{"compound": "Mg3SnPb2S3Se3", "space_group": "#8", "method": "r²SCAN", "remark": "doubtful: it includes the strain energy of another functional's geometry", "energy of mixing ΔE_mix (reference states: MgPbSSe and MgSnSSe, both in space group R3m) [meV per atom]": -0.131}